TiCuAl2 (space group P4/mmm), (110) surface, 6.0 Å film; DFT (PBEsol); calculated band gap 0.00 eV
SnGeSe2 (space group P21/m, No. 11), two-dimensional structure, 2-layer slab; rev-vdW-DF2; mean distance to the nearest neighbour 2.643 Å; height between the outermost atoms 19.85 Å; mean spacing of the layers 11.36 Å